DFT results

We ran r²SCAN on LiTaO2 (P63/mmc) and found that its mass density is 9.42 g/cc, its decomposition energy (negative if stable) is 56 meV/atom and its atomization energy per atom is 6.33 eV atom⁻¹.